## W4Nb3Mo (Cm)
r2SCAN meta-GGA results
volumetric mass density: 13.95 g/cc
average nearest-neighbor distance: 2.756 Å
unit cell dimension a: 5.551 Å
lattice parameter b: 9.065 Å
c-axis length: 5.569 Å
∠(a, c) of the conventional cell: 109.5 degrees

## Rb3CuI2 (Immm)
HSE06 hybrid DFT results
volumetric mass density: 3.137 g/cc
average nearest-neighbor distance: 3.686 Å
unit cell dimension a: 5.218 Å
lattice parameter b: 7.406 Å
c-axis length: 15.72 Å
avg. NN distance at the Cu site (6 neighbors): 3.680 Å

## BeCuAgSnTe4 (I-4)
r2SCAN meta-GGA results
volumetric mass density: 5.879 g/cc
average nearest-neighbor distance: 2.556 Å
unit cell dimension a: 6.182 Å
c-axis length: 11.97 Å
average distance from Cu to its 4 nearest neighbors: 2.588 Å
average distance from Ag to its 4 nearest neighbors: 2.770 Å

## CaZnCN (P4/nmm)
r2SCAN meta-GGA results
volumetric mass density: 4.432 g/cc
average nearest-neighbor distance: 1.823 Å
unit cell dimension a: 3.576 Å
c-axis length: 7.705 Å
avg. NN distance at the Zn site (4 neighbors): 2.247 Å

## CaSc2Rh3 (P4/mmm)
r2SCAN meta-GGA results
volumetric mass density: 6.925 g/cc
average nearest-neighbor distance: 2.777 Å
unit cell dimension a: 3.244 Å
c-axis length: 9.994 Å
d_avg (Rh site to first-shell neighbours): 2.984 Å

## WZr2TiN2 (Amm2)
r2SCAN meta-GGA results
volumetric mass density: 8.706 g/cc
average nearest-neighbor distance: 2.120 Å
unit cell dimension a: 3.140 Å
lattice parameter b: 7.761 Å
c-axis length: 6.922 Å
avg. NN distance at the W site (3 neighbors): 2.116 Å

## BaCuSn (P4/nmm)
r2SCAN meta-GGA results
volumetric mass density: 6.115 g/cc
average nearest-neighbor distance: 2.937 Å
unit cell dimension a: 4.746 Å
c-axis length: 7.705 Å
avg. NN distance at the Ba site (10 neighbors): 3.539 Å

## Sc2TiMnAu8 (I4/mmm)
r2SCAN meta-GGA results
volumetric mass density: 13.91 g/cc
average nearest-neighbor distance: 2.815 Å
unit cell dimension a: 4.942 Å
c-axis length: 17.29 Å
avg. NN distance at the Ti site (10 neighbors): 2.833 Å

## LaSc2AlN4 (Pmmm)
r2SCAN meta-GGA results
volumetric mass density: 5.180 g/cc
average nearest-neighbor distance: 2.195 Å
unit cell dimension a: 3.161 Å
lattice parameter b: 4.848 Å
c-axis length: 6.523 Å
avg. NN distance at the La site (6 neighbors): 2.467 Å

## TaTi2Mo9 (Immm)
r2SCAN meta-GGA results
volumetric mass density: 9.998 g/cc
average nearest-neighbor distance: 2.705 Å
unit cell dimension a: 4.449 Å
lattice parameter b: 8.965 Å
c-axis length: 9.496 Å
average distance from Ti to its 14 nearest neighbors: 2.917 Å

## In5As4P (Imm2)
r2SCAN meta-GGA results
volumetric mass density: 5.380 g/cc
average nearest-neighbor distance: 2.611 Å
unit cell dimension a: 4.291 Å
lattice parameter b: 21.46 Å
c-axis length: 6.065 Å
average distance from In to its 4 nearest neighbors: 2.628 Å

## In3AlP3Bi (R3m)
r2SCAN meta-GGA results
volumetric mass density: 5.172 g/cc
average nearest-neighbor distance: 2.512 Å
unit cell dimension a: 8.454 Å
c-axis length: 10.48 Å
avg. NN distance at the Bi site (4 neighbors): 2.757 Å